Simulation summary

crystal  symmetry  case  functional  remark  result  experimental value
O$_4$SiZn$_2$  Pbam, No. 55  -  DFT (PBEsol)  without LO-TO splitting  highest optical phonon frequency at Γ 793 cm-1  -
AlSb  F-43m  +0.75% biaxial strain in the (110) plane  AM05  -  ΔE vs. the undeformed cell 1.101 meV per atom; average in-plane normal stress (+ tensile, − compressive) 0.789 GPa  -
CuPt$_2$Si  C2/m, No. 12  -  r2SCAN meta-GGA  -  density of states within about 0.2 eV of the Fermi energy 0.253 states/eV per atom  -
BiNbO4  I41/a  -  r2SCAN meta-GGA  -  calculated band gap 3.24 eV  BiNbO4 (phase not stated): band gap = 3.5 eV
AuBaPb$_3$  I4mm, No. 107  -  DFT-LDA  -  calculated band gap 0.00 eV  -
RbO3Br  R3m  -  LAK  -  calculated minimum direct band gap 4.325 eV  -
Pt$_5$Rh  Cmmm, No. 65  ε$_{biax}$ = +1.5% in the (010) plane  r2SCAN meta-GGA  -  density of states within about 0.2 eV of the Fermi energy 1.812 states/eV per atom; ΔE vs. the undeformed cell 5.558 meV per atom; average in-plane normal stress (+ tensile, − compressive) 3.769 GPa  -
AuCs$_3$Rb$_2$Sb$_2$  R$\bar{3}$m, No. 166  -  SevenNet-0+D3(BJ) (machine-learned potential)  -  lowest zone-centre optic mode frequency (negative when imaginary) 28.45 cm-1  -